{"compound": "MgNiPt2O6 (magnesium nickel platinum oxide)", "space_group": "Cmmm, no. 65", "method": "hybrid DFT (HSE06)", "computed bandgap [eV]": 2.68}